Simulation summary

* (100) LaNi2Ge2 surface (I4/mmm), t_film = 8.3 Å: AM05 average DOS within approximately ±0.2 eV of the Fermi level 0.670 states/eV per atom
* TiCrSb2 (P-3m1), (11-20) surface, 4.0 Å film: r2SCAN meta-GGA average DOS within approximately ±0.2 eV of the Fermi level 0.653 states/eV per atom, spin polarization ratio near the Fermi energy 96.46 %, max. atomic spin moment ms 3.592 μB
* (110) ordered Cs0.5K0.5 surface (P4/mmm), t_film = 12.2 Å: MS2 (remark: doubtful) average DOS within approximately ±0.2 eV of the Fermi level 0.919 states/eV per atom
* MgAg (Pm-3m): r2SCAN+D3(BJ) average DOS within approximately ±0.2 eV of the Fermi level 0.259 states/eV per atom, mean Fermi velocity ⟨vF⟩ 13.41 10⁵ m/s
* (001) LiCoAs surface (P4/nmm), t_film = 12.3 Å: WC average DOS within approximately ±0.2 eV of the Fermi level 0.792 states/eV per atom
* 1T-TiSe2 (P-3m1): SCAN average DOS within approximately ±0.2 eV of the Fermi level 0.240 states/eV per atom, mean Fermi velocity ⟨vF⟩ 3.975 10⁵ m/s
* (11-20) Li2F surface (P-3m1), t_film = 4.3 Å: RPBE average DOS within approximately ±0.2 eV of the Fermi level 0.246 states/eV per atom
* distrontium copper trioxide (Sr2CuO3) (Immm): RPBE+U average DOS within approximately ±0.2 eV of the Fermi level 0.123 states/eV per atom
* (001) MoSi2-type Hf2Cu surface, t_film = 22.0 Å: GGA-PBEsol average DOS within approximately ±0.2 eV of the Fermi level 1.107 states/eV per atom
* InB2Sb3 (Imm2), (100) surface, 5.9 Å film: GGA-PBE (remark: doubtful) average DOS within approximately ±0.2 eV of the Fermi level 0.227 states/eV per atom
* (10-11) BaGe3 surface (P6_3/mmc), t_film = 11.5 Å: r2SCAN+D3(BJ) average DOS within approximately ±0.2 eV of the Fermi level 0.228 states/eV per atom
* (11-20) MoRu surface (P-6m2), t_film = 4.1 Å: GGA-PBE average DOS within approximately ±0.2 eV of the Fermi level 1.305 states/eV per atom
* (100) MgPb surface (Pmma), t_film = 13.3 Å: PBE+D3(BJ) (remark: doubtful) average DOS within approximately ±0.2 eV of the Fermi level 0.389 states/eV per atom
* wolfram (W), (110) facet, t_film = 8.9 Å: WC average DOS within approximately ±0.2 eV of the Fermi level 0.716 states/eV per atom
* niobium(IV) selenide (NbSe2) (P6_3/mmc), 2D slab, 1L nanosheet: optB88-vdW average DOS within approximately ±0.2 eV of the Fermi level 0.941 states/eV per atom
* (010) ordered W0.5Mo0.5 surface (Cmmm), t_film = 4.4 Å: RPBE average DOS within approximately ±0.2 eV of the Fermi level 1.042 states/eV per atom